First-principles data

Crystal & Case & Functional & Remark & C_Q(²H) [MHz] & Asymmetry parameter η of the electric field gradient tensor \\
\hline
a-InGaZnO$_4$ at a low density of 4.75 g/cm³ & H atom (of a hydroxyl; nearest O at 1.002 and 1.61 Å; its O has Ga at 1.96 Å (which has 3 O), Ga at 2.17 Å (5 O), In at 2.22 Å (5 O)) at an O vacancy holding two H (charge +2; as one H on metal and a hydroxyl; the missing O was bonded to 1 Ga and 2 Zn; nearest metals Ga at 1.8 Å, Zn at 2.5 Å, Zn at 2.8 Å, In at 3.1 Å and Ga at 3.7 Å) & LAK on r²SCAN geometries & such values missed their lab check, which had only other elements; a learned potential made the glass & 0.184 & 0.02 \\